Relaxed structures from a DFT study of Sb on As's site at the As core of the Lomer edge dislocation in GaAs (F-43m)

They can include metastable forms and reference structures, such as a clean host or a free molecule. Learned potentials proposed many of the starting structures, and made any amorphous part.

The defect in the dipole's cell (As279Ga280Sb, charge +2), relaxed in r2SCAN:
560
Lattice="19.9079 -20.1493 -2.0116 19.9108 20.1493 1.9971 0 0 16.0337" pbc="T T T"
Ga 19.949 -18.002 -0.01
As 22.043 -16.566 -0.013
As 18.076 -16.503 -0.011
Ga 24.437 -12.29 -0.013
Ga 20.449 -12.248 -0.012
Ga 16.555 -12.133 -0.01
Ga 12.635 -11.968 -0.007
As 26.513 -10.892 -0.012
As 22.461 -10.814 -0.013
As 10.617 -10.663 -0.005
As 14.643 -10.669 -0.01
As 18.54 -10.748 -0.011
Ga 8.619 -6.668 -0.001
Ga 12.604 -6.669 -0.01
Ga 16.512 -6.56 -0.01
Ga 20.381 -6.477 -0.011
Ga 24.384 -6.474 -0.012
Ga 28.461 -6.4 -0.023
Ga 32.577 -6.389 -0.008
As 10.615 -5.363 -0.004
As 6.714 -5.223 -0.001
As 14.513 -5.221 -0.007
As 18.368 -5.034 -0.009
As 22.326 -5.027 -0.009
As 26.356 -4.981 -0.012
As 34.706 -5.005 -0.028
As 30.5 -4.881 -0.021
Ga 9.391 -1.243 -0.006
Ga 11.825 -1.246 -0.001
Ga 5.543 -0.824 -0.003
Ga 15.679 -0.824 -0.006
Ga 1.535 -0.741 -0.003
Ga 19.698 -0.742 -0.007
Ga 23.736 -0.698 -0.01
Ga 37.324 -0.7 -0.019
Ga 27.824 -0.618 -0.016
As 19.551 -19.401 1.995
Ga 18.296 -15.088 1.993
Ga 22.261 -15.143 1.992
As 20.333 -13.669 1.992
As 24.349 -13.744 1.991
As 16.481 -13.507 1.994
Ga 18.545 -9.357 1.993
Ga 22.465 -9.37 1.992
Ga 26.504 -9.403 1.993
Ga 10.615 -9.322 1.999
Ga 14.638 -9.324 1.993
As 8.604 -8.009 2.003
As 12.629 -8.01 1.995
As 16.589 -7.927 1.994
As 20.482 -7.898 1.994
As 24.47 -7.932 1.993
As 28.509 -7.885 1.993
Ga 10.605 -4.033 1.999
Ga 6.831 -3.863 2.005
Ga 14.389 -3.862 1.995
Ga 18.166 -3.625 1.995
Ga 22.131 -3.597 1.995
Ga 34.909 -3.594 1.992
Ga 26.197 -3.527 1.994
Ga 30.398 -3.417 1.993
As 8.782 -2.518 1.996
As 12.438 -2.519 2.006
As 5.11 -2.213 2.001
As 16.116 -2.212 1.999
As 20.051 -2.145 1.997
As 24.051 -2.115 1.996
As 37.008 -2.12 1.989
As 28.179 -2.025 1.994
Sb 32.783 -2.026 1.991
Ga 8.184 1.904 1.998
Ga 13.036 1.901 2.003
Ga 4.053 2.096 2.001
Ga 17.175 2.092 2
Ga 21.195 2.144 1.998
Ga 25.136 2.208 1.997
Ga 35.925 2.221 1.988
Ga 28.799 2.686 1.993
Ga 32.263 2.696 1.992
As 10.614 3.098 2.001
As 6.241 3.46 1.998
As 14.988 3.453 2.005
As 19.099 3.577 2.002
As 23.074 3.638 2
As 26.776 3.938 1.995
As 34.284 3.948 1.99
As 30.527 4.291 1.992
Ga 8.602 7.711 2
Ga 12.631 7.711 2.001
Ga 16.703 7.855 2.002
Ga 20.695 7.892 2.002
Ga 24.59 8.011 1.998
Ga 28.508 8.182 1.994
As 10.616 9.234 2
As 14.627 9.255 2.001
As 18.683 9.324 2.002
As 22.604 9.394 2
As 26.501 9.48 1.998
Ga 24.626 13.587 1.999
Ga 16.768 13.656 1.987
Ga 20.761 13.668 1.999
As 18.816 15.118 1.998
As 22.772 15.111 1.997
Ga 19.949 -18.001 3.999
As 22.043 -16.566 3.996
As 18.081 -16.496 4.002
Ga 24.437 -12.29 3.996
Ga 20.449 -12.248 3.996
Ga 16.555 -12.133 3.999
Ga 12.635 -11.967 4.001
As 26.513 -10.892 3.997
As 22.461 -10.814 3.996
As 10.617 -10.662 4.003
As 14.643 -10.668 3.998
As 18.54 -10.748 3.998
Ga 8.619 -6.668 4.007
Ga 12.604 -6.669 3.999
Ga 16.512 -6.559 3.998
Ga 20.381 -6.477 3.998
Ga 24.384 -6.474 3.999
Ga 28.461 -6.4 4.009
Ga 32.577 -6.389 3.994
As 10.615 -5.363 4.004
As 6.713 -5.222 4.007
As 14.513 -5.221 4.001
As 18.368 -5.034 4
As 22.326 -5.026 3.999
As 26.356 -4.981 3.999
As 34.706 -5.005 4.012
As 30.5 -4.881 4.007
Ga 9.391 -1.243 4.003
Ga 11.825 -1.246 4.008
Ga 5.544 -0.824 4.006
Ga 15.679 -0.824 4.003
Ga 1.535 -0.741 4.007
Ga 19.698 -0.742 4.002
Ga 23.736 -0.698 4.001
Ga 37.324 -0.7 3.998
Ga 27.823 -0.618 4.005
As 7.741 0.521 4.001
As 13.484 0.517 4.01
As 3.671 0.695 4.005
As 17.56 0.691 4.005
As 21.593 0.746 4.003
As 25.628 0.822 4.002
As 35.453 0.846 4.011
As 29.288 1.352 4.001
As 31.773 1.389 4.016
Ga 10.615 4.628 4.005
Ga 6.406 4.904 4.003
Ga 14.823 4.899 4.007
Ga 18.879 5 4.006
Ga 22.851 5.052 4.004
Ga 26.682 5.311 3.999
Ga 34.378 5.318 3.996
Ga 30.527 5.589 3.997
As 8.583 6.205 4.004
As 12.649 6.204 4.006
As 16.79 6.399 4.008
As 20.813 6.469 4.006
As 24.667 6.635 4.002
As 28.517 6.849 3.998
As 32.537 6.849 3.995
Ga 10.614 10.738 4.005
Ga 14.639 10.746 4.005
Ga 18.679 10.771 4.006
Ga 22.598 10.787 4.004
Ga 26.502 10.825 4.002
As 16.675 12.21 4.004
As 20.66 12.245 4.003
As 24.551 12.22 4.003
As 12.628 12.262 4.005
Ga 22.973 16.522 4.001
Ga 19.02 16.551 4.002
As 21.094 18.004 3.999
Ga 33.262 -0.543 4.098
As 19.548 -19.4 6.003
Ga 18.299 -15.085 6.005
Ga 22.261 -15.143 6.001
As 20.335 -13.667 6.002
As 24.35 -13.744 6
As 16.482 -13.505 6.005
Ga 18.545 -9.356 6.002
Ga 22.465 -9.37 6.001
Ga 26.501 -9.406 6.005
Ga 10.615 -9.321 6.007
Ga 14.638 -9.323 6.001
As 8.604 -8.009 6.011
As 12.629 -8.009 6.004
As 16.589 -7.926 6.003
As 20.483 -7.898 6.002
As 24.47 -7.933 6.003
As 28.507 -7.892 6.009
Ga 10.604 -4.033 6.008
Ga 6.828 -3.863 6.013
Ga 14.39 -3.862 6.004
Ga 18.17 -3.625 6.004
Ga 22.141 -3.597 6.003
Ga 26.226 -3.524 6.001
Ga 34.829 -3.52 6.001
Ga 30.52 -3.365 6.001
As 8.781 -2.518 6.005
As 12.438 -2.52 6.015
As 5.105 -2.214 6.009
As 16.118 -2.213 6.008
As 20.057 -2.146 6.006
As 24.066 -2.116 6.004
As 36.988 -2.117 6.001
As 28.225 -2.022 6.004
As 32.831 -2.015 6.032
Ga 8.183 1.904 6.007
Ga 13.036 1.901 6.012
Ga 4.053 2.096 6.009
Ga 17.175 2.092 6.009
Ga 21.194 2.144 6.007
Ga 25.134 2.208 6.006
Ga 35.936 2.228 6.009
Ga 28.794 2.69 6.004
Ga 32.256 2.72 6.014
As 10.614 3.098 6.009
As 6.241 3.46 6.006
As 14.988 3.453 6.013
As 19.098 3.577 6.011
As 23.072 3.638 6.008
As 26.771 3.941 6.004
As 34.289 3.952 6.004
As 30.515 4.303 6.01
Ga 8.602 7.711 6.009
Ga 12.631 7.711 6.01
Ga 16.703 7.855 6.011
Ga 20.695 7.892 6.01
Ga 24.59 8.011 6.006
Ga 28.508 8.181 6.002
As 10.616 9.234 6.009
As 14.627 9.255 6.01
As 18.683 9.325 6.011
As 22.604 9.394 6.008
As 26.501 9.48 6.006
Ga 24.626 13.587 6.007
Ga 16.768 13.656 6.021
Ga 20.761 13.668 6.008
As 18.816 15.118 6.006
As 22.772 15.112 6.005
Ga 19.947 -18.001 8.007
As 22.042 -16.566 8.004
As 18.074 -16.502 8.006
Ga 24.437 -12.291 8.005
Ga 20.451 -12.246 8.005
Ga 16.556 -12.129 8.007
Ga 12.635 -11.963 8.01
As 26.513 -10.894 8.008
As 22.462 -10.813 8.005
As 10.616 -10.66 8.012
As 14.644 -10.665 8.007
As 18.542 -10.746 8.006
Ga 8.619 -6.668 8.016
Ga 12.604 -6.669 8.007
Ga 16.513 -6.559 8.007
Ga 20.384 -6.476 8.007
Ga 24.388 -6.472 8.006
Ga 28.472 -6.385 8.006
Ga 32.581 -6.384 8.005
As 10.615 -5.363 8.013
As 6.713 -5.223 8.016
As 14.514 -5.221 8.01
As 18.37 -5.034 8.008
As 22.33 -5.026 8.008
As 26.363 -4.977 8.006
As 34.69 -4.979 8.004
As 30.526 -4.859 8.005
Ga 9.39 -1.244 8.011
Ga 11.824 -1.246 8.016
Ga 5.541 -0.824 8.014
Ga 15.68 -0.824 8.011
Ga 1.53 -0.742 8.015
Ga 19.7 -0.743 8.01
Ga 23.739 -0.698 8.009
Ga 37.317 -0.695 8.003
Ga 27.829 -0.617 8.008
Ga 33.232 -0.615 8.022
As 7.74 0.521 8.009
As 13.484 0.516 8.018
As 3.668 0.694 8.013
As 17.561 0.69 8.014
As 21.594 0.746 8.011
As 25.63 0.821 8.009
As 35.429 0.829 8.004
As 29.288 1.352 8.006
As 31.775 1.358 8.005
Ga 10.615 4.628 8.013
Ga 6.406 4.904 8.011
Ga 14.823 4.899 8.016
Ga 18.879 5 8.015
Ga 22.85 5.052 8.012
Ga 26.68 5.313 8.008
Ga 34.378 5.322 8.006
Ga 30.522 5.598 8.012
As 8.583 6.205 8.013
As 12.649 6.204 8.014
As 16.79 6.398 8.016
As 20.812 6.469 8.015
As 24.665 6.636 8.011
As 28.512 6.855 8.01
As 32.537 6.852 8.004
Ga 10.617 10.738 8.014
Ga 14.637 10.746 8.015
Ga 18.683 10.766 8.019
Ga 22.598 10.787 8.013
Ga 26.502 10.826 8.009
As 16.678 12.201 8.022
As 20.66 12.244 8.013
As 24.551 12.22 8.011
As 12.628 12.266 8.013
Ga 19.003 16.549 8.01
Ga 22.966 16.522 8.01
As 21.083 18.003 8.008
As 19.547 -19.4 10.011
Ga 18.299 -15.085 10.006
Ga 22.26 -15.144 10.009
As 20.335 -13.668 10.007
As 24.348 -13.746 10.008
As 16.481 -13.505 10.009
Ga 18.546 -9.356 10.011
Ga 22.467 -9.369 10.009
Ga 26.506 -9.401 10.01
Ga 10.615 -9.32 10.016
Ga 14.639 -9.323 10.011
As 8.603 -8.008 10.021
As 12.629 -8.009 10.013
As 16.59 -7.926 10.012
As 20.484 -7.897 10.011
As 24.473 -7.931 10.01
As 28.514 -7.882 10.01
Ga 10.604 -4.033 10.016
Ga 6.828 -3.862 10.022
Ga 14.39 -3.862 10.012
Ga 18.171 -3.625 10.012
Ga 22.143 -3.597 10.012
Ga 26.23 -3.521 10.011
Ga 34.825 -3.523 10.009
Ga 30.527 -3.365 10.01
As 8.78 -2.519 10.013
As 12.438 -2.52 10.023
As 5.104 -2.214 10.018
As 16.119 -2.213 10.016
As 20.058 -2.146 10.014
As 24.068 -2.116 10.012
As 36.984 -2.115 10.006
As 28.229 -2.021 10.011
As 32.824 -2.022 10.008
Ga 8.183 1.903 10.015
Ga 13.036 1.9 10.02
Ga 4.052 2.095 10.017
Ga 17.175 2.092 10.017
Ga 21.195 2.144 10.015
Ga 25.136 2.208 10.013
Ga 35.925 2.216 10.005
Ga 28.796 2.689 10.01
Ga 32.261 2.694 10.008
As 10.614 3.097 10.017
As 6.24 3.459 10.014
As 14.988 3.452 10.021
As 19.098 3.576 10.019
As 23.073 3.637 10.016
As 26.773 3.94 10.012
As 34.284 3.946 10.007
As 30.526 4.291 10.009
Ga 8.603 7.711 10.018
Ga 12.631 7.71 10.019
Ga 16.702 7.854 10.02
Ga 20.696 7.89 10.02
Ga 24.589 8.012 10.015
Ga 28.504 8.189 10.011
As 10.617 9.234 10.018
As 14.626 9.255 10.019
As 18.684 9.322 10.022
As 22.603 9.394 10.017
As 26.497 9.485 10.015
Ga 24.625 13.587 10.016
Ga 16.758 13.673 10.018
Ga 20.759 13.668 10.016
As 18.814 15.12 10.015
As 22.77 15.112 10.014
Ga 19.949 -18.002 12.014
As 22.043 -16.566 12.013
As 18.081 -16.497 12.009
Ga 24.436 -12.291 12.011
Ga 20.449 -12.248 12.013
Ga 16.555 -12.133 12.014
Ga 12.635 -11.967 12.017
As 26.513 -10.894 12.011
As 22.461 -10.815 12.012
As 10.617 -10.662 12.02
As 14.643 -10.668 12.015
As 18.54 -10.748 12.014
Ga 8.619 -6.668 12.025
Ga 12.604 -6.668 12.016
Ga 16.513 -6.559 12.015
Ga 20.384 -6.476 12.015
Ga 24.388 -6.472 12.014
Ga 28.472 -6.385 12.014
Ga 32.581 -6.384 12.014
As 10.615 -5.363 12.021
As 6.713 -5.222 12.025
As 14.514 -5.221 12.018
As 18.37 -5.034 12.017
As 22.33 -5.026 12.016
As 26.364 -4.977 12.014
As 34.69 -4.979 12.013
As 30.526 -4.859 12.014
Ga 9.39 -1.244 12.02
Ga 11.824 -1.246 12.024
Ga 5.541 -0.824 12.022
Ga 15.68 -0.824 12.02
Ga 1.53 -0.742 12.023
Ga 19.7 -0.743 12.018
Ga 23.739 -0.698 12.016
Ga 37.317 -0.695 12.009
Ga 27.829 -0.617 12.014
Ga 33.232 -0.615 11.994
As 7.74 0.521 12.018
As 13.484 0.516 12.026
As 3.668 0.694 12.021
As 17.561 0.69 12.022
As 21.595 0.746 12.019
As 25.631 0.822 12.018
As 35.429 0.829 12.006
As 29.288 1.352 12.012
As 31.775 1.358 12.012
Ga 10.615 4.627 12.021
Ga 6.406 4.904 12.019
Ga 14.823 4.898 12.024
Ga 18.879 5 12.023
Ga 22.852 5.051 12.02
Ga 26.68 5.313 12.015
Ga 34.377 5.322 12.007
Ga 30.523 5.598 12.006
As 8.583 6.204 12.021
As 12.649 6.202 12.022
As 16.79 6.398 12.024
As 20.813 6.467 12.023
As 24.665 6.636 12.019
As 28.512 6.855 12.012
As 32.537 6.852 12.009
Ga 10.618 10.74 12.022
Ga 14.637 10.748 12.022
Ga 18.678 10.772 12.023
Ga 22.597 10.787 12.022
Ga 26.501 10.826 12.021
As 16.672 12.212 12.021
As 20.659 12.245 12.021
As 24.55 12.221 12.021
As 12.629 12.267 12.021
Ga 22.965 16.523 12.018
Ga 19 16.552 12.019
As 21.081 18.003 12.016
As 19.551 -19.401 14.019
Ga 18.296 -15.088 14.018
Ga 22.261 -15.144 14.017
As 20.333 -13.67 14.017
As 24.349 -13.744 14.016
As 16.481 -13.507 14.019
Ga 18.544 -9.357 14.018
Ga 22.465 -9.37 14.017
Ga 26.501 -9.406 14.014
Ga 10.615 -9.322 14.024
Ga 14.638 -9.324 14.019
As 8.604 -8.009 14.029
As 12.629 -8.01 14.021
As 16.589 -7.927 14.02
As 20.482 -7.898 14.019
As 24.47 -7.934 14.017
As 28.507 -7.892 14.011
Ga 10.604 -4.033 14.025
Ga 6.828 -3.862 14.03
Ga 14.39 -3.861 14.021
Ga 18.17 -3.625 14.021
Ga 22.141 -3.597 14.02
Ga 26.226 -3.524 14.02
Ga 34.829 -3.52 14.016
Ga 30.52 -3.365 14.018
As 8.781 -2.518 14.022
As 12.438 -2.52 14.031
As 5.105 -2.214 14.026
As 16.118 -2.213 14.025
As 20.057 -2.146 14.022
As 24.066 -2.115 14.021
As 36.988 -2.117 14.012
As 28.225 -2.023 14.017
As 32.831 -2.015 13.984
Ga 8.183 1.903 14.023
Ga 13.036 1.901 14.028
Ga 4.053 2.096 14.025
Ga 17.175 2.092 14.025
Ga 21.194 2.144 14.023
Ga 25.134 2.208 14.021
Ga 35.935 2.228 14.001
Ga 28.795 2.69 14.015
Ga 32.256 2.72 14.004
As 10.614 3.097 14.026
As 6.241 3.459 14.023
As 14.988 3.452 14.03
As 19.098 3.576 14.028
As 23.073 3.637 14.025
As 26.771 3.941 14.019
As 34.288 3.952 14.01
As 30.515 4.303 14.008
Ga 8.602 7.711 14.025
Ga 12.631 7.71 14.025
Ga 16.703 7.854 14.027
Ga 20.697 7.89 14.025
Ga 24.591 8.011 14.023
Ga 28.508 8.181 14.019
As 10.617 9.234 14.025
As 14.626 9.255 14.025
As 18.685 9.322 14.024
As 22.604 9.393 14.025
As 26.501 9.48 14.023
Ga 24.625 13.588 14.025
Ga 16.757 13.673 14.024
Ga 20.759 13.668 14.024
As 18.813 15.12 14.023
As 22.769 15.112 14.023
Ga 33.262 -0.544 15.917
As 7.741 0.521 16.026
As 13.484 0.517 16.035
As 3.67 0.695 16.029
As 17.56 0.691 16.03
As 21.593 0.746 16.027
As 25.629 0.822 16.025
As 35.453 0.846 16
As 29.288 1.352 16.018
As 31.773 1.389 16.001
Ga 10.615 4.628 16.03
Ga 6.406 4.904 16.028
Ga 14.823 4.899 16.032
Ga 18.879 5 16.031
Ga 22.851 5.052 16.029
Ga 26.682 5.31 16.024
Ga 34.378 5.318 16.017
Ga 30.527 5.589 16.021
As 8.583 6.205 16.029
As 12.649 6.204 16.031
As 16.79 6.398 16.033
As 20.813 6.469 16.031
As 24.667 6.635 16.028
As 28.517 6.849 16.024
As 32.537 6.849 16.019
Ga 10.617 10.738 16.029
Ga 14.637 10.745 16.029
Ga 18.683 10.766 16.027
Ga 22.598 10.786 16.029
Ga 26.503 10.825 16.027
As 16.679 12.201 16.02
As 20.66 12.244 16.028
As 24.552 12.219 16.028
As 12.628 12.266 16.029
Ga 19.003 16.549 16.027
Ga 22.966 16.523 16.027
As 21.083 18.003 16.025
